Simulation summary

In$_2$Al$_2$GaAs$_5$ [C2] by TPSS (remark: doubtful: it includes the strain energy of another functional's geometry) → enthalpy of mixing ΔH$_{mix}$ from the C2 end members In$_2$Ga$_3$As$_5$ and In$_2$Al$_3$As$_5$ 0.971 meV atom⁻¹